tetragonal Cr1 O2 S3 Sb2 in I4/mmm / r²SCAN / E$_{form}$: -0.8 eV atom⁻¹
rhombohedral O6 Sc1 Sr2 Ta1 in R-3 / N12 (remark: doubtful: it includes the strain energy of another functional's geometry) / E$_{form}$: -3.1 eV atom⁻¹
orthorhombic Al2 Mo3 W3 in Pmm2 / TM (remark: doubtful: it includes the strain energy of another functional's geometry) / E$_{form}$: -0.2 eV atom⁻¹
tetragonal Ge1 Mg2 Sn1 in I4/mmm / optB86b-vdW / E$_{form}$: -0.1 eV atom⁻¹